Relaxed structures from a DFT study of the reaction HBr* → Br* + H* on Si-terminated tetragonal WSi2(112) precovered with 6.4 Br per nm²

They can include metastable forms and reference structures, such as a clean host or a free molecule. Learned potentials proposed many of the starting structures, and made any amorphous part.

A slab (Br8Si60W24), relaxed in rev-vdW-DF2 with the first 48 atoms held:
92
Lattice="12.8777 0 0 -3.2607 9.6582 0 0 0 27.5" pbc="T T F"
Si 3.079 3.092 6
Si 9.518 3.092 6
Si -0.154 6.311 6
Si 6.285 6.311 6
Si 3.051 9.531 6
Si 9.49 9.531 6
Si 5.51 2.3 6.67
Si 11.949 2.3 6.67
Si 2.276 5.519 6.67
Si 8.715 5.519 6.67
Si -0.957 8.739 6.67
Si 5.482 8.739 6.67
W 1.479 1.485 7.322
W 7.918 1.485 7.322
W 4.685 4.705 7.322
W 11.124 4.705 7.322
W 1.451 7.924 7.322
W 7.89 7.924 7.322
Si 3.887 0.671 7.973
Si 10.326 0.671 7.973
Si 0.654 3.89 7.973
Si 7.093 3.89 7.973
Si 3.86 7.109 7.973
Si 10.299 7.109 7.973
Si 3.085 3.098 8.643
Si 9.524 3.098 8.643
Si -0.148 6.317 8.643
Si 6.29 6.317 8.643
Si 3.057 9.537 8.643
Si 9.496 9.537 8.643
W 5.493 2.283 9.294
W 11.932 2.283 9.294
W 2.26 5.503 9.294
W 8.699 5.503 9.294
W -0.973 8.722 9.294
W 5.465 8.722 9.294
Si 1.462 1.468 9.946
Si 7.901 1.468 9.946
Si 4.668 4.688 9.946
Si 11.107 4.688 9.946
Si 1.435 7.907 9.946
Si 7.874 7.907 9.946
Si 3.893 0.676 10.616
Si 10.332 0.676 10.616
Si 0.66 3.896 10.616
Si 7.099 3.896 10.616
Si 3.866 7.115 10.616
Si 10.304 7.115 10.616
W 9.483 9.538 11.239
W 3.067 3.103 11.275
W 9.525 3.095 11.28
W -0.153 6.288 11.282
W 6.305 6.305 11.318
W 3.053 9.539 11.255
Si 5.52 2.307 11.869
Si 11.907 2.312 11.882
Si 2.271 5.504 11.88
Si 5.479 8.746 11.883
Si -1.001 8.757 11.903
Si 8.707 5.508 12.004
Si 11.181 4.646 12.64
Si 1.551 1.426 12.667
Si 7.887 1.471 12.698
Si 1.416 7.904 12.733
Si 7.952 7.969 12.675
Si 4.671 4.69 12.789
W 3.929 0.689 13.135
W 3.826 7.146 13.115
W 10.313 0.7 13.169
W 7.1 3.828 13.169
W 0.723 3.933 13.25
W 10.366 7.138 13.174
Si 6.132 6.713 13.846
Si 2.995 9.475 13.847
Si 3.122 3.042 13.866
Si 9.459 3.006 13.929
Si -0.132 6.281 13.864
Si -0.364 1.594 14.101
Si 5.579 2.239 14.486
Si 2.514 5.513 14.497
Si -0.574 8.6 14.512
Si 9.208 8.94 14.549
Si 5.301 9.055 14.551
Si 9.888 5.264 14.707
Br 6.905 5.264 15.499
Br 0.155 3.084 15.834
Br 5.499 2.184 16.75
Br 2.563 5.507 16.757
Br -0.407 8.544 16.764
Br 8.729 8.771 16.751
Br 5.058 8.935 16.798
Br 10.232 5.093 16.933
